Simulation summary

## Ba2Pt4CuGe3 [No. 115]
MS2 results
DOS near EF (about ±0.2 eV): 0.567 states/eV per atom

## HgGe2SnTe4 [No. 65]
HSE06 hybrid DFT results
DOS near EF (about ±0.2 eV): 0.209 states/eV per atom

## Rh5Pt [No. 189]
HSE06 hybrid DFT results
DOS near EF (about ±0.2 eV): 1.470 states/eV per atom

## Nb2Se [No. 129], (001) in-plane biaxial strain of -1%
r2SCAN+D3(BJ) results
DOS near EF (about ±0.2 eV): 0.628 states/eV per atom
elastic strain energy: 4.283 meV per atom
half-trace of the in-plane stress tensor (compression negative): -3.590 GPa

## Cu3Ni3Cd2 [No. 47], lattice parameters set to Pt3Ni3Cd2 values
r2SCAN meta-GGA results
DOS near EF (about ±0.2 eV): 0.625 states/eV per atom
Voigt–Reuss–Hill shear modulus: 36.15 GPa
Young's modulus E in the Hill approximation: 93.85 GPa
polycrystalline Poisson's ratio ν (Hill average): 0.298
longitudinal sound speed in the polycrystalline material: 3.854 km/s
isotropic aggregate VS: 2.067 km/s

## Mg7Sn [No. 225]
r2SCAN meta-GGA results
DOS near EF (about ±0.2 eV): 0.360 states/eV per atom

## AlB3N3P [Amm2]
AM05 results
DOS near EF (about ±0.2 eV): 0.156 states/eV per atom

## La2Pd2Ag [No. 65], -3% biaxial (001) strain at constant perpendicular cell length
DFT (PBEsol) results
DOS near EF (about ±0.2 eV): 0.676 states/eV per atom
elastic strain energy: 25.07 meV per atom
half-trace of the in-plane stress tensor (compression negative): -6.056 GPa

## NbW4 [No. 87]
DFT (PBEsol) results
DOS near EF (about ±0.2 eV): 0.393 states/eV per atom
Voigt–Reuss–Hill shear modulus: 136.7 GPa
Young's modulus E in the Hill approximation: 354.9 GPa
elastic stiffness coefficient c11: 480.6 GPa
elastic stiffness coefficient c12: 209.5 GPa
elastic stiffness coefficient c13: 187.6 GPa

## D03 triiron aluminide, uniaxial ε_[111] = -3.6%, ε⊥ = 0
DFT-LDA results
DOS near EF (about ±0.2 eV): 1.167 states/eV per atom
average band velocity magnitude at EF: 1.557 10⁵ m/s
spin polarization ratio near the Fermi energy: 55.19 %
highest spin magnetic moment among all atomic sites: 2.077 Bohr magnetons
lab value: unstrained Fe3Al (ordered bcc, Fm-3m): ordered moment = 2.14 μB (for Fe, Fe site with eight Fe neighbours)

## Ni2CoCuIn2 [P3m1], -3% biaxial strain in the (0001) plane
DFT (PBEsol) results
DOS near EF (about ±0.2 eV): 0.650 states/eV per atom
spin polarization ratio near the Fermi energy: -7.90 %
highest spin magnetic moment among all atomic sites: 0.541 Bohr magnetons
elastic strain energy: 26.80 meV per atom
half-trace of the in-plane stress tensor (compression negative): -10.29 GPa

## LaAgGa [No. 194]
r2SCAN+D3(BJ) results
DOS near EF (about ±0.2 eV): 0.831 states/eV per atom

## YVOSe2 [C2/m], no spin
r2SCAN meta-GGA results
DOS near EF (about ±0.2 eV): 1.299 states/eV per atom

## ScPtCuSn [No. 216], lattice parameters set to ScPtCuGa values
HSE12s results
DOS near EF (about ±0.2 eV): 0.192 states/eV per atom
average band velocity magnitude at EF: 5.575 10⁵ m/s

## Cu7In [No. 225]
r2SCAN meta-GGA results
DOS near EF (about ±0.2 eV): 0.229 states/eV per atom

## Nb2TiTa5 [No. 44]
r2SCAN meta-GGA results
DOS near EF (about ±0.2 eV): 1.321 states/eV per atom